crystal; system; method; remark; ⁷¹Ga NMR quadrupolar coupling parameter C_Q [MHz]; ηQ
amorphous In-Ga oxide (In:Ga = 1:5); "Ga atom (bonded to 4 O; 3.36 Å from the defect) at an O vacancy (charge +2; the missing O was bonded to 3 Ga; nearest metals Ga at 2.0 Å, Ga at 2.0 Å, Ga at 2.3 Å, Ga at 2.8 Å and Ga at 3.0 Å)"; r2SCAN; "such values missed their lab check; a learned potential made the glass"; -15.5; 0.29
amorphous Ga-Zn-O with Ga:Zn = 2:1; "Ga atom (bonded to 4 O; 2.44 Å from the defect) at an O vacancy with one H 3.0 Å away (charge -1; as H on metal; the missing O was bonded to 2 Ga and 2 Zn; the metals nearest to the vacant site are Ga at 1.1 Å, Ga at 1.7 Å, Zn at 2.5 Å, Ga at 3.2 Å and Zn at 3.4 Å)"; r2SCAN; "such values missed their lab check; a learned potential made the glass; metals trap two of the electrons; includes a lasting rearrangement of the glass"; 21.2; 0.61